| formula | symmetry | case | functional | remark | a_iso(⁴⁵Sc) [MHz] | b(⁴⁵Sc) (where A∥ = a + 2b) [MHz] |
|---|---|---|---|---|---|---|
| wurtzite GaN | P63mc | Sc on Ga's site next to Zn on Ga's site, charge 0, spin 1/2, about Cs symmetry, nucleus: Sc with 4 N at 2.06 Å, part of the defect, 5.05 Å from the atom with the most spin | HSE | transition-metal guests' couplings missed their lab check | 11.4 | 2.74 |